bismuth antimonide (BiSb) in R3m / r2SCAN+rVV10 / net magnetization: 0.00 μB per atom
Al1 Mn6 Si1(1 1 0) slab in P4/mmm / DFT-r2SCAN / surface energy γ: 2.07 J m⁻²
Ge1 Mg3 S4(2 0 1) slab in Cmmm / r2SCAN+rVV10 / ionization energy: 4.78 eV
C12 Sc3 V11 in P$\bar{1}$ / DFT-r2SCAN / theoretical density: 5.15 g/cc / decomposition energy ΔE$_{d}$ (compound minus competing phases): 29 meV atom⁻¹ / cohesive energy: 6.59 eV atom⁻¹ / DOS at the Fermi level: 0.32 per eV per atom